First-principles data

1. Cd3STe2 [Cm]: DFT (r2SCAN) reciprocal of the direction-averaged inverse hole effective mass 0.229 m0
2. Cs2SnBr3I3 [Fmm2]: DFT (PBE) (remark: doubtful) reciprocal of the direction-averaged inverse hole effective mass 0.654 m0
3. ordered Mg0.2Cd0.6Zn0.2Te [Cm], -1% equibiaxial strain in (001): DFT (r2SCAN) reciprocal of the direction-averaged inverse hole effective mass 0.265 m0, E_strained − E_unstrained 1.282 meV per atom, average of the two in-plane principal stresses (tension taken as positive) -0.567 GPa
4. ordered YSc0.5In0.5N2 [R-3m]: DFT (r2SCAN) reciprocal of the direction-averaged inverse hole effective mass 0.443 m0, Hill-averaged shear modulus G_H 111.0 GPa, modulus of elasticity (Hill average) 276.6 GPa, elastic tensor component C11 351.7 GPa, elastic tensor component C12 106.7 GPa
5. BaHfO2S [P4/mmm], keeping the PbHfO2S lattice: DFT (PBE) (remark: doubtful) reciprocal of the direction-averaged inverse hole effective mass 1.524 m0
6. Hf4Pt3NiGe4 [R3m]: DFT (LDA) reciprocal of the direction-averaged inverse hole effective mass 0.424 m0
7. Sn2HfS6 [P-3m1]: PBE+D3(BJ) (remark: doubtful) reciprocal of the direction-averaged inverse hole effective mass 0.845 m0
8. In2ClI [Amm2], -1.5% uniaxial strain along [010]: DFT (LDA) reciprocal of the direction-averaged inverse hole effective mass 0.216 m0, E_strained − E_unstrained 0.339 meV per atom, uniaxial stress (tension positive) -0.236 GPa